DFT-PBEsol predicts that SnAuAg₂ (space group P3m1) (in the unit cell of Ag₂CuSn) (remark: doubtful) has a near-Fermi-level density of states (DOS, window half-width ≈ 0.2 eV) of 0.291 states/eV per atom.

DFT-PBEsol predicts that NaCl-type CdTe has a near-Fermi-level density of states (DOS, window half-width ≈ 0.2 eV) of 0.438 states/eV per atom, a mean magnitude of the group velocity on the Fermi surface of 5.802 10⁵ m/s, a VRH shear modulus G of 26.16 GPa, a Hill-averaged Young's modulus of 69.23 GPa, a ν_H of 0.323 and a polycrystalline P-wave velocity of 3.656 km s⁻¹. In the lab, CdTe (F-43m) shows a shear modulus of 14 GPa (polycrystal, 298 K) and a longitudinal speed of sound of 3.08 km/s. In the lab, CdTe (zincblende, F-43m) shows a Young's modulus of 37 GPa and a Poisson's ratio of 0.41.